First-principles data

Task: estimate the BEEF-vdW result for SeTeZr in C2/m (+0.8% uniaxial strain along [100]).
Answer: electronic density of states near the Fermi level (within about 0.2 eV) 0.142 states/eV per atom

Q: What does r2SCAN give for BiBrCd4STe in I-4m2 (on the lattice of Ca4BiTeSBr)?
A: The electronic density of states near the Fermi level (within about 0.2 eV) is 0.266 states/eV per atom.

Q: What does optB88-vdW give for AlYZn2 in R-3m?
A: The electronic density of states near the Fermi level (within about 0.2 eV) is 0.530 states/eV per atom and the mean magnitude of the group velocity on the Fermi surface is 6.176 10⁵ m/s.

Q: What does r2SCAN give for LaNiSi in I4_1md?
A: The electronic density of states near the Fermi level (within about 0.2 eV) is 0.745 states/eV per atom.

Q: What does PBEsol give for BCo in Cmcm (+2.25% shear strain between [010] and [100])?
A: The electronic density of states near the Fermi level (within about 0.2 eV) is 0.350 states/eV per atom, the mean magnitude of the group velocity on the Fermi surface is 3.226 10⁵ m/s, the E(ε) − E(0) is 1.902 meV per atom and the shear stress σs is 3.585 GPa.

Q: What does PBEsol give for As2AuGe in C2/m (+1.5% biaxial strain in the (010) plane, other dimensions held)?
A: The electronic density of states near the Fermi level (within about 0.2 eV) is 0.351 states/eV per atom, the mean magnitude of the group velocity on the Fermi surface is 8.790 10⁵ m/s, the E(ε) − E(0) is 5.235 meV per atom and the direction-averaged in-plane stress σip (positive for tension) is 2.701 GPa.

Task: estimate the HSE06 result for SrLaAg2As2 in P-3m1.
Answer: electronic density of states near the Fermi level (within about 0.2 eV) 0.316 states/eV per atom, shear modulus (VRH average) 33.59 GPa, Young's modulus E in the Hill approximation 85.36 GPa, C11 129.7 GPa, C12 46.14 GPa and C13 39.99 GPa

Q: What does r2SCAN give for AlWO4 in Cmmm?
A: The electronic density of states near the Fermi level (within about 0.2 eV) is 0.155 states/eV per atom.

Q: What does LDA give for Zr2TiNbN4 in P3m1?
A: The electronic density of states near the Fermi level (within about 0.2 eV) is 0.400 states/eV per atom.

Task: estimate the PBEsol result for C3GeSi4 in P-43m (+1.6% biaxial strain in the (001) plane, other dimensions held).
Answer: electronic density of states near the Fermi level (within about 0.2 eV) 0.136 states/eV per atom, E(ε) − E(0) 7.373 meV per atom and direction-averaged in-plane stress σip (positive for tension) 5.694 GPa

Q: What does LDA give for CoPt4 in I4/m?
A: The electronic density of states near the Fermi level (within about 0.2 eV) is 1.459 states/eV per atom, the spin polarization ratio near the Fermi energy is -17.94 % and the maximum local spin moment is 1.896 μB.

Q: What does r²SCAN+SOC give for CuHf4Rh in P4/mmm (on the lattice of Hf4RhAu)?
A: The electronic density of states near the Fermi level (within about 0.2 eV) is 0.578 states/eV per atom.